Simulation summary

| crystal | space group | system | theory | DOS within ~0.4 eV of EF [states/eV per atom] |
|---|---|---|---|---|
| TiTa2Ge3Si3 | #5 | Hf_Ta center, 25% Hf doping | r²SCAN | 0.269 |